r²SCAN predicts that the (1 1 1) facet of YMoB3 (space group P2_1/m) has a surface energy of 2.3 J/m^2. r²SCAN gives the (1 0 0) facet of ThTl3 (space group Pm-3m) a surface energy of 0.8 J/m^2. r²SCAN gives the (0001) facet of MnBe2 (space group P6_3/mmc) a surface energy of 2.6 J/m^2. r²SCAN gives the (4 1 1) facet of KSr8 (space group I4/mmm) (remark: perhaps lowered by a distortion) a surface energy of 0.3 J/m^2.